Simulation summary

r²SCAN+U run on monoclinic MgCr₂O₆ (magnesium chromium oxide) (No. 12) finished: nearest neighbours (Cr–O) = 1.60 Å, nearest neighbours (Mg–O) = 2.07 Å
hybrid DFT (HSE06) run on tetragonal Ba₂CuPuO₆ (barium copper plutonium oxide) (No. 87) finished: theoretical least direct gap = 2.83 eV, theoretical band gap with spin-orbit coupling = 2.69 eV
DFT (r2SCAN) run on triclinic Gd₃Lu₅O₁₂ (gadolinium lutetium oxide) (No. 1) finished: theoretical least direct gap = 3.88 eV
hybrid DFT (HSE06) run on Na2NiF5 (C2/c) finished: theoretical band gap = 3.75 eV
DFT (r2SCAN) run on orthorhombic intermetallic La₂Pd₂Sn (No. 71) finished: field gradient Vzz (La) = -6.56 ×10²¹ V/m², field gradient's asymmetry (La) = 0.82, quadrupole coupling size (La) = 32.7 MHz, highest NQR line (La) = 6.50 MHz, field gradient Vzz (Pd) = 18.6 ×10²¹ V/m², field gradient's asymmetry (Pd) = 0.09
DFT (r2SCAN) run on MgIr4Ga3 (R-3m) finished: mean Bader basin volume (Mg) = 4.6 Å³, mean Bader basin volume (Ir) = 19.2 Å³, mean Bader basin volume (Ga) = 9.9 Å³
DFT (r2SCAN) run on GdRuC2 (Cmcm) finished: mean interband ε2 from 800 to 2500 nm = 20
r²SCAN+rVV10 run on Sn3Se2S (Immm) finished: states at the Fermi level per eV per atom of its element (Sn 5s) = 0.003, states at the Fermi level per eV per atom of its element (Sn 5p) = 0.013, states at the Fermi level per eV per atom of its element (Se 4p) = 0.004, states at the Fermi level per eV per atom of its element (S 3p) = 0.004
DFT (r2SCAN) run on orthorhombic intermetallic Hf₃Ni₂Rh (No. 65) finished: width of hyperbolic range = 0.00 eV, mean interband ε2 from 800 to 2500 nm = 40
DFT (r2SCAN) run on monoclinic Sr₂Ge₂Si (No. 12) finished: permittivity at 633 nm (ε1) = 6.9, permittivity at 633 nm (ε2) = 12
DFT (r2SCAN) run on monoclinic Zr₄Nb₂C₃Bi₃ (No. 15) finished: resistivity times mean free path along worst axis = 29.7 ×10⁻¹⁶ Ω m²
r²SCAN+rVV10 run on tetragonal Y₄GeBi₂ (No. 122) finished: states at the Fermi level per eV per atom of its element (Y 4d) = 0.51, states at the Fermi level per eV per atom of its element (Ge 4s) = 0.003, states at the Fermi level per eV per atom of its element (Ge 4p) = 0.079, states at the Fermi level per eV per atom of its element (Bi 6s) = 0.006, states at the Fermi level per eV per atom of its element (Bi 6p) = 0.065
r²SCAN shifted to the HSE06 gap run on trigonal Ac(OH)S (No. 156) finished: refractive index at 589 nm (across c) = 2.30, refractive index at 589 nm (along c) = 2.23
DFT (r2SCAN) run on Sc6RuIn5 (Cmmm) finished: mean interband ε2 from 800 to 2500 nm = 38
DFT (r2SCAN) run on rhombohedral SrTh(BO₃)₂ (No. 148) finished: theoretical band gap = 5.33 eV
r²SCAN+U+rVV10 shifted to the HSE06 gap run on Fe(CF3SO3)2·6H2O (P-1) finished: refractive index at long wavelengths = 1.50, electronic permittivity = 2.24, refractive index at 589 nm = 1.51, birefringence at long wavelengths = 0.063, birefringence at 589 nm = 0.065, Abbe number = 73
DFT (r2SCAN) run on MnRh6Cu (P4/mmm) finished: plasma frequency = 4.78 eV, rms Fermi velocity = 2.96 ×10⁵ m/s, resistivity times mean free path = 7.44 ×10⁻¹⁶ Ω m², lowest plasma frequency = 4.62 eV, highest plasma frequency = 4.86 eV, resistivity times mean free path along best axis = 7.19 ×10⁻¹⁶ Ω m²
DFT (r2SCAN) run on tetragonal intermetallic SrCu₈Zn₄ (No. 139) (remark: metallic, and in good metals electrons carry most of the heat) finished: bulk over shear modulus = 2.82, longitudinal sound speed = 4.21 km/s, transverse sound speed = 2.07 km/s, mean sound speed = 2.32 km/s, Debye temperature = 286 K, minimum lattice thermal conductivity = 0.79 W/(m K)
DFT (r2SCAN) run on orthorhombic Au₂GeBi (No. 59) finished: volume = 22.5 Å³/atom
r²SCAN+rVV10 shifted to the HSE06 gap run on monoclinic ReI₃ (rhenium iodide) (No. 11) finished: theoretical onset above band gap = 0.07 eV, onset of direct absorption at 10 per μm = 1.64 eV, direct absorption at 589 nm = 19 per μm, efficiency of an ideal solar cell 0.5 μm thick by direct absorption = 31.4 %
DFT (r2SCAN) run on TaNiRuZn (F-43m) finished: states at the Fermi level per eV per atom of its element (Ta 5d) = 0.73, states at the Fermi level per eV per atom of its element (Ni 3d) = 0.87, states at the Fermi level per eV per atom of its element (Ru 4d) = 0.60, states at the Fermi level per eV per atom of its element (Zn 3d) = 0.015
DFT (r2SCAN) run on CrMn6P4 (P-6m2) finished: mean Bader charge (Cr) = 0.99 e, mean Bader charge (Mn) = 0.59 e, mean Bader charge (P) = -1.14 e
DFT (r2SCAN) run on Nb5Sb (Cmmm) finished: interband ε2 (0.5 eV) = 77, interband ε2 (0.75 eV) = 57, interband ε2 (1 eV) = 47, interband ε2 (1.25 eV) = 46, interband ε2 (1.5 eV) = 39, interband ε2 (2 eV) = 26
r²SCAN+U run on monoclinic CaMo₅O₈ (calcium molybdenum oxide) (No. 14) finished: energy above hull = 228 meV/atom, density = 6.08 g/cm³
hybrid DFT (HSE06) run on tetragonal CuBe₂GaSe₄ (copper beryllium gallium selenide) (No. 121) finished: theoretical band gap = 2.78 eV
DFT (r2SCAN) run on GdPdIn2 (Cmcm), 155Gd Mössbauer spectrum finished: isomer shift against a source in SmPd3 (Gd) = 0.47 mm/s, quadrupole coupling (Gd) = 4.07 mm/s, field gradient Vzz (Gd) = 9.26 ×10²¹ V/m², field gradient's asymmetry (Gd) = 0.73
r²SCAN+rVV10 run on triclinic C₁₂H₁₄N₄O₅ (No. 2) finished: nearest neighbours (H–O) = 0.97 Å, nearest neighbours (H–N) = 1.01 Å, nearest neighbours (C–H) = 1.08 Å, nearest neighbours (C–O) = 1.25 Å, nearest neighbours (C–N) = 1.32 Å, nearest neighbours (C–C) = 1.37 Å
DFT (r2SCAN) run on monoclinic Hf₂CoSi₂ (hafnium cobalt silicide) (No. 12) finished: electrons per atom (filled shells, Hf 5d) = 3.2, band centre from the Fermi level (filled shells, Hf 5d) = -2.68 eV, electrons per atom (filled shells, Co 3d) = 8.0, band centre from the Fermi level (filled shells, Co 3d) = -2.32 eV, electrons per atom (filled shells, Si 3p) = 3.0, band centre from the Fermi level (filled shells, Si 3p) = -3.89 eV
r²SCAN+U+rVV10 run on monoclinic MnBr₂·2H₂O (No. 12) finished: density = 3.22 g/cm³; vs experiment: density 3.102 g/cm³ (CoCl2·2H2O type, monoclinic, 298 K, X-ray density)
DFT (r2SCAN) run on monoclinic Pb₂InNpBr₈ (lead indium neptunium bromide) (No. 10), 237Np Mössbauer parameters finished: isomer shift against NpAl2 (Np) = 30 mm/s
DFT (r2SCAN) run on MgAgAs-type YAuPb, 197Au Mössbauer parameters finished: quadrupole splitting (Au) = 0.00 mm/s
r²SCAN+rVV10 shifted to the HSE06 gap run on triclinic C₂₀H₁₄F₄O₄ (No. 2) finished: onset of direct absorption at 1 per μm = 3.09 eV, theoretical onset above band gap = 0.08 eV, onset of direct absorption at 10 per μm = 3.47 eV, direct absorption at 589 nm = 0.00 per μm, efficiency of an ideal solar cell 0.5 μm thick by direct absorption = 3.1 %